First-principles data

crystal, symmetry, theory, magnetic moment [μB/atom]
La2CBr2, R-3m, rev-vdW-DF2, 0.00
NaRhPbH6, No. 216, r²SCAN, 0.00
BaPb2P2, No. 166, r²SCAN, 0.00
K4AgPbBi2, No. 28, r²SCAN+rVV10, 0.00
Cs2TlBiBr6, Fm-3m, r²SCAN+rVV10, 0.00
Ba5Nb8O18, P4/mmm, r²SCAN, 0.00
Ta2CS2, R3m, GGA-PBE, 0.00
Hg2Nb2O7, No. 227, r²SCAN, 0.00